First-principles data

Crystal  Case  Functional  Remark  Zn 2p core-level shift (CLS) from the mean Zn binding energy in the pristine film [eV]
amorphous indium gallium zinc oxide with an atomic ratio of In:Ga:Zn = 1:3:6  Zn atom (with a share of the trapped electrons; neighbours O at 2.02, 2.03 and 2.05 Å; nearest metal Zn at 2.43 Å; 2.4 Å from the defect) at an O vacancy (charge 0; the missing O was bonded to 1 Ga and 3 Zn; nearest metals Zn at 1.5 Å, Ga at 2.2 Å, Zn at 2.4 Å, Zn at 2.6 Å and Ga at 3.1 Å)  HSE06 ΔSCF on r2SCAN geometries  not checked against measurements; a learned potential made the glass; it may ionize in a larger cell  -0.47
amorphous Ga-Zn oxide (Ga:Zn = 1:1)  Zn atom (neighbours O at 1.91, 2.01, 2.10 and 2.11 Å; nearest metal Ga at 3.14 Å), defect-free, quenched sample 6  HSE06 ΔSCF on r2SCAN geometries  not checked against measurements; a learned potential made the glass  0.32
amorphous indium gallium zinc oxide with an atomic ratio of In:Ga:Zn = 1:2:1  Zn atom (neighbours O at 1.91, 1.94, 2.05 and 2.32 Å; nearest metal Ga at 3.00 Å; 2.55 Å from the defect) at an O vacancy (charge +2; the missing O was bonded to 1 In, 1 Ga and 1 Zn; nearest metals Zn at 2.5 Å, In at 2.8 Å, Ga at 2.9 Å, Ga at 3.2 Å and Zn at 3.3 Å)  r2SCAN ΔSCF  not checked against measurements; a learned potential made the glass; without the cell's charged background, about 0.2 eV higher per unit of positive charge  0.58